Simulation summary

- aqueous-phase scission of the zinc–sulfur bond in Zn(OH)(H2O)2-SH (a molecular model for ZnS) by HF, 3 further explicit waters, etchant at 1 mol/L, a path on which the metal first binds the new group: PBE0-D3(BJ)/SMD//B3LYP-D4 (remark: this method missed its lab check; the change with temperature is unreliable; the metal has fewer neighbors than in many solids, so may react far more easily than its film; the metal may hold too few waters; ωB97M-V's barriers on metals are below measured ones) decadic logarithm of the Eyring–Polanyi rate per bond in s⁻¹ at 80 °C with etchant at 1 mol dm⁻³ 2.0
- the aqueous cleavage of the Si-O bond of Si(OSiH3)2(CH3)-OSiH3 (a cluster model of a low-k organosilicate) by HF with H3O⁺, 3 further explicit waters, etchant at 1 mol/L, its parts already together, associative path: PBE0-D3(BJ)/SMD//B3LYP-D4 (remark: this method missed its lab check; the change with temperature is unreliable) per-bond log10 TST rate (rate in s⁻¹) for 1 M preassociated etchant at T = 80 °C -2.3
- aqueous Y-O scission with OH⁻ as the etching species (Y(OH)F(H2O)-OY(OH)2(H2O) cluster for Y2O3), 3 further explicit waters, etchant at 1 mol/L, hydrolysis: PBE0-D3(BJ)/SMD//B3LYP-D4 (remark: this method missed its lab check; the change with temperature is unreliable; the metal has fewer neighbors than in many solids, so may react far more easily than its film; the metal may hold too few waters; ωB97M-V's barriers on metals are below measured ones; forms with a further bridge, which can be much lower, were left out) decadic logarithm of the Eyring–Polanyi rate per bond in s⁻¹ at 80 °C with etchant at 1 mol dm⁻³ 7.6
- cleavage of the Si–N bond of the silicon nitride cluster model SiF3-NHSiH3 by H3PO4 in aqueous solution, 2 further explicit waters, etchant at 1 mol/L, associative path: r²SCAN-D4/SMD//B3LYP-D4 (remark: this method missed its lab check; the change with temperature is unreliable; rough, as its top isn't a saddle; ωB97M-V's Si-N barriers are far below those from measured etch rates) decadic logarithm of the Eyring–Polanyi rate per bond in s⁻¹ at 80 °C with etchant at 1 mol dm⁻³ 6.9, decadic logarithm of the Eyring–Polanyi rate per bond in s⁻¹ at 160 °C with etchant at 1 mol dm⁻³ 7.0